clean Ru(0001), S atom (bonded to 2 O, and to Ru of the surface) of intact adsorbed SO2, 0.99 nm⁻² coverage; PBEsol ΔSCF on r2SCAN+rVV10 geometries; EB(S 2p3/2) (EF = 0, calibrated to one experimental line) 164.26 eV
antipolar orthorhombic (Pbca) ZrO2 with La on 12.5% of the cation sites and compensating vacancies on 3.12% of the O sites, with the dopants filling adjacent cation planes in turn, normal to the polar phase's a axis, stress-free, Zr28La4O62 cell; GGA-PBEsol (remark: not checked against measurements); shortest pseudocubic lattice parameter 5.092 Å; second-longest pseudocubic lattice parameter 5.147 Å; longest cell edge in the pseudocubic setting 5.312 Å
β-Si3N4(0001) with 6.0 NH2 and 6.0 NH per nm², band of the antisymmetric N-H stretch of weakly hydrogen-bonded NH2 bonded to Si (one mode per cell) at the reacting site before the step N-H* + SiH2I2 → N-SiH2I* + HI, 1.5 nm² cell; rev-vdW-DF2; average length of the stretching bonds 1.021 Å
clean Ir(111), B atom (bonded to 3 H, and to 3 Ir of the surface) of intact adsorbed BH3, 0.98 nm⁻² coverage; r2SCAN on r2SCAN+rVV10 geometries (remark: at best metastable, as a reacted form is lower); B Bader charge (ground state) 1.13 e; final-state Bader charge of B, including the core-hole charge -0.37 e; increase in the adsorbate's Bader electron population with the core hole (an overestimate of the charge transfer) 1.19
H-saturated Si(100)-(2×1) dimer surface, one H per dimer atom, reaction Si-H* + Si(nPr)Cl3 → Si-Si(nPr)Cl2* + HCl (ligand exchange on a hydrogen-ended surface), in-plane supercell area 1.18 nm²; transition-state theory on ωB97M-V//r2SCAN+rVV10 (remark: not checked against measurements; another reaction may be faster); lg(k/s⁻¹), adsorbed state → TS, at 300 °C -4.7; lg(k/s⁻¹), adsorbed state → TS, at 400 °C -2.1
conversion of aqueous [Ni(H2O)6]²⁺ to [Ni(C3H4N2)(OH)(H2O)4]⁺ by uptake of C3H3N2⁻ and loss of H2O, ligand, in any protonation state: pyrazole; ωB97M-V/SMD//B3LYP-D4 with no outer waters (remark: this method missed its lab check; the method's mean absolute error on like measurements is 8.1 log units); lg K for complex formation at 25 °C 13.2; standard Gibbs free energy change for the reaction at 25 °C -75.1 kJ mol⁻¹
Na single atom on free-standing 1L 1H-MoS2 with an opposite-face S divacancy at minimum separation, at 2% biaxial tensile strain, at its adsorption site; r2SCAN+rVV10; net atomic charge of Na from Bader analysis 0.89 e; local magnetic moment on the Na atom from Hirshfeld partitioning 0.00 Bohr magnetons; total magnetization 1 Bohr magnetons; d_min(Na–Mo) 3.28 Å
electron-induced cleavage of a free GaO(OH) molecule into neutral GaO, the OH⁺ fragment ion and 2 outgoing electrons; B2GP-PLYP-D3(BJ)//ωB97X-D3(BJ) (remark: not checked against measurements); thermochemical threshold Eth(0 K) 16.91 eV
CH3CH2CHC(ads) → CH3CHCHC(ads) + H(ads) on NiAl(110) with mixed Al/Ni termination; RPBE//rev-vdW-DF2 (remark: not checked against measurements); ΔEr (each adsorbed species calculated separately) 0.56 eV
surface of dried amorphous SiO2, with exposed Si atoms under strain and 1.4 free OH per square nanometre, O atom (in C4H8O; bonded to C, and to Si of the surface) of reacted butanal (inserted into a surface Si-O bond), 0.69 nm⁻² coverage; HSE06 ΔSCF on r2SCAN+rVV10 geometries (remark: its lab check passed, but had no case like this; one small patch, and a learned potential made the glass; the surface is metastable, as it has a lower form; other products may be lower); binding energy Eb of the oxygen 1s level with respect to the vacuum level of the surface without adsorbates (calibrated to one measured line) 538.05 eV; O 1s BE shift from the substrate signal -0.11 eV
2H-MoSe2 (P63/mmc) with As on 6.25% of the Se sites (2.0×10²¹ cm⁻³), bulk layered crystal, periodic array of neutral dopants, at the undoped r2SCAN+rVV10 lattice, no spin-orbit coupling; HSE06 on r2SCAN+rVV10 geometries (remark: this method missed its lab check; the sampled k-points may miss some valleys); optical effective mass of the valence-band holes 0.972 m₀; unscreened plasma energy ħω_p 1.69 eV
gas-phase ion-pair formation e⁻ + TiCl4(PMe3) → TiCl4⁻ + PMe3⁺ + e⁻; PBE0-D3(BJ)//ωB97X-D3(BJ) (remark: not checked against measurements); thermochemical threshold Eth(0 K) 5.69 eV
hydroxylated monoclinic HfO2(-111) with 2.3 terminal and 2.3 bridging OH/nm², reaction O-H* + ZnEt2 → O-ZnEt* + C2H6 (first ligand exchange), in-plane supercell area 1.31 nm²; HSE06-D3(BJ)//r2SCAN+rVV10 (remark: r2SCAN+rVV10 missed its lab check on barriers; a higher saddle may lie on the way); ΔE‡ (from the adsorbed state) 1.05 eV; saddle-point energy relative to the separated reactants -0.57 eV; activation energy of the reverse reaction starting from the adsorbed products 1.35 eV; ΔE‡_overall, largest rise from any state to a subsequent one, desorption step included 1.05 eV
amorphous AlF3, reaction Al* + 3 F* + Sn(acac)2(g) → Al vacancy + AlF2(acac)(g) + SnF(acac)(g) at a top Al atom (originally bonded to 5 F), 1.39 nm² slab cell; HSE06-D3(BJ)//r2SCAN+rVV10 (remark: r2SCAN+rVV10 missed its lab check on which materials etch; one site of one small amorphous model); overall reaction energy per atom removed 2.51 eV
HCl-modified wurtzite ZnO(10-10) (3.0 molecules/nm² adsorbed on the clean surface), 1.34 nm² slab cell; HSE06//r2SCAN+rVV10; vacuum level shift relative to the unmodified surface, referenced to the electrostatic potential deep in the slab 0.82 eV
the gas-phase dissociative ionization e⁻ + Hf(OMe)4(NCMe) → Hf(OMe)3(NCMe)⁺ + OCH3 + 2 e⁻, NCMe: acetonitrile; r2SCAN-D4//ωB97X-D3(BJ) (remark: not checked against measurements); thermochemical threshold Eth(0 K) 8.66 eV
single H atom bound to the Ni/Si-terminated NiSi(111) slab already carrying 2.6 extra Si adatoms per nm², slab cell with a surface area of 1.16 nm²; rev-vdW-DF2 (remark: this method missed its lab check on clean surfaces); E_f [reference species: H2(g)] -0.34 eV; ΔΔE_ads vs. clean surface (positive = weaker binding) 0.26 eV
LuPd2Si (space group #62), r2SCAN-relaxed structure, c < b < a; GGA-PBEsol; a-axis ρ₀λ figure of merit in the constant-mean-free-path approximation 34.3 ×10⁻¹⁶ Ω m²; resistivity–mean free path product for transport along b, constant-λ approximation 18.6 ×10⁻¹⁶ Ω m²; c-axis ρ₀λ figure of merit in the constant-mean-free-path approximation 43.4 ×10⁻¹⁶ Ω m²; ρλ (constant λ, from direction-averaged σ) 28.3 ×10⁻¹⁶ Ω m²
gas-phase reaction InCl(OH)2 → In(OH)2 + Cl; PBE0-D3(BJ) (remark: not checked against measurements); reaction enthalpy for bond cleavage at 298 K 361.8 kJ mol⁻¹; reaction entropy change at 298 K, 1 bar 130 J/(mol K)
Ti diffusion along the Σ9 (114)[1-10] symmetric tilt grain boundary in bcc W; RPBE (remark: the same calculation in r2SCAN missed its lab check); substitutional titanium energy relative to the most stable titanium state there 0.00 eV; ΔE(Ti_W–V_W) vs. the lowest-energy Ti configuration there 1.95 eV; energy of interstitial or interstitialcy Ti above the most favourable Ti configuration there 1.45 eV
the gas-phase dissociative ionization e⁻ + ZnMe(vinyl) → ZnMe + C2H3⁺ + 2 e⁻; B2GP-PLYP-D3(BJ)//ωB97X-D3(BJ) (remark: not checked against measurements); thermochemical threshold Eth(0 K) 12.04 eV
isolated neutral Br–Sb atom pair, collision: head-on, energy: CM frame, electronic state: lowest found; scalar-relativistic CCSD(T) (remark: not checked against measurements); r_min at 1000 eV 0.678 Å; r_min at 3000 eV 0.4767 Å
monoclinic O2Zr (space group #14), Ti-on-Zr substitution, charge +1, spin 1/2, about C1 symmetry, nucleus: Ti with 7 O at 1.86 to 2.29 Å, part of the defect, 2.07 Å from the atom with the most spin; r2SCAN on HSE06 geometries (remark: a lower, rearranged state exists); Voronoi spin population of the atom -0.034 electrons
hydrogenated amorphous silicon carbonitride (SiCN:H) with 21% H (modelled as Si46N32C26H28), one N2 molecule, at one cell's lowest site, centred 2.57 Å from the nearest atom of the undisturbed glass, closest contact N to H 2.60 Å, at rest; r2SCAN+rVV10 (remark: the glass is a bond-switching model; for the intact gas, which may also react with the glass); net molecular charge (Bader) -0.02 e; molecular bond length 1.113 Å; maximum atomic displacement of the glass 0.05 Å; strain energy stored in the glass 0.00 eV
antipolar Pbca polymorph of HfO2 containing 3.12% yttrium in its cation sublattice and 1.56% fluorine in its anion sublattice, 0 GPa, Hf31YO63F quasirandom supercell, single configuration; r²SCAN (remark: not checked against measurements); total energy relative to the ferroelectric orthorhombic phase (Pca21) -14.4 meV per formula unit
rhombohedral FOY, C-on-F substitution, at the chemical-potential limit giving the lowest formation energy, Δμ(C) = 0 eV, Δμ(F) = -5.77 eV (elemental references); r2SCAN with HSE06 band edges (remark: not checked against measurements); ΔEf(q = -3) with the Fermi energy at the VBM 18.34 eV; defect formation enthalpy with the Fermi energy at midgap 4.66 eV
bare Mo(110), (cyclopentadienyl)tris(dimethylamido)hafnium adsorbed, 1.12 nm² cell; r2SCAN+rVV10; adsorption energy of the intact molecule, negative when bound -3.32 eV
interstitial F in amorphous InGaZnO4 of low density (4.75 g/cm³), Fermi level at the conduction band minimum, against ½F2; r²SCAN (remark: a learned potential made the glass; not checked against measurements); σ of the defect formation energy E^f over all sampled sites for q = -1 0.21 eV
amorphous indium gallium zinc oxide with an atomic ratio of In:Ga:Zn = 1:1:4, O atom (bonded to 1 In, 1 Ga and 1 Zn; 3.98 Å from the defect) at an O vacancy (charge 0; the missing O was bonded to 2 In and 2 Zn; nearest metals In at 1.8 Å, In at 2.2 Å, Zn at 2.4 Å, Zn at 3.0 Å and Zn at 3.4 Å); r²SCAN (remark: not checked against measurements; a learned potential made the glass; it may ionize in a larger cell; with the core hole its sign may differ); initial-state ΔBE(O 1s) vs. the O mean in the defect-free film -0.23 eV; O 1s binding energy shift without final-state effects, relative to the same atom in the absence of the defect 0.01 eV
OH-terminated α-Al2O3(0001) with 15.3 bridging OH nm⁻², band of the antisymmetric deformation of CH3 bonded to Si (6 modes per cell) at the reacting site after the step O-H* + SiMe3(NMe2) → O-SiMe3* + HNMe2, 1.4 nm² per periodic cell; GGA-PBEsol (remark: such values missed their lab check in r2SCAN+rVV10; the product may have lower forms); ω_harm (intensity-weighted mean) 1409 cm-1
gadolinium-doped wurtzite AlN (8.33% of cation sites), (0001)-oriented film at +3% biaxial strain, single Al44Gd4N48 special quasirandom structure; DFT-LDA (remark: not checked against measurements); static k value perpendicular to the c-axis at fixed strain 9.46; ε33^S (static) 11.73
NH4⁺-assisted Si–O cleavage by aqueous HF2⁻ in the Si(OSiH3)2F-OSiH3 model of SiO2, associative mechanism, 3 additional explicit waters, preformed etchant complex at 1 mol/L; LC-ωPBE-D3(BJ)/SMD//B3LYP-D4 (remark: this method missed its lab check); activation free energy at 25 °C (largest rise from the reactants or any earlier minimum) 58.7 kJ mol⁻¹; log10 of the reaction rate per bond in 1/s from the Eyring equation at 25 °C with the preassociated etchant complex at 1 M 2.5